Computed values

* CeAg3As2 [P-3m1]: HSE06 (remark: doubtful) calculated energy gap 0.5 eV
* MgBi2N [P63/mmc]: SevenNet-0 (machine-learned potential) bulk modulus 58 GPa
* intermetallic ZrMnZn₃Hg [R3m, rhombohedral]: PBEsol a-axis lattice constant 5.018 Å, c lattice constant 13.02 Å, theoretical density 9.526 g cm⁻³, average nearest-neighbor distance 2.656 Å, d_min(Hg–first shell) 2.592 Å, longest Hg–neighbour distance in the first coordination sphere 2.992 Å
* intermetallic Pt₂NiRu₃ [R3m, rhombohedral]: r2SCAN+rVV10 volume 16 Å³ per atom